Q: What does r²SCAN+rVV10 give for one Sc atom on free-standing monolayer h-BN with a four-atom hole (one N and its three neighbours) whose 6 rim atoms each carry one H (remark: not checked against measurements; a lower state that displaces an atom of the sheet isn't counted)?
A: The energy barrier for passing through the monolayer from its lowest-energy site is 0.83 eV.